DFT results

We ran r²SCAN+rVV10 on 2D MoS2 (one monolayer thick) after uptake of 2.9 F atoms per nm² (surface unit cell of 1.40 nm²) (remark: a rebuilt layer, which a real surface needn't reach; from a provisional projection; its electronic state is in doubt) and found that its mean ICOHP of the intact back bonds to S before the modification (surface Mo bonded to 1 F of the added atoms) is -3.46 eV and its mean ICOHP of the intact back bonds to S after the modification (surface Mo bonded to 1 F of the added atoms) is -3.67 eV.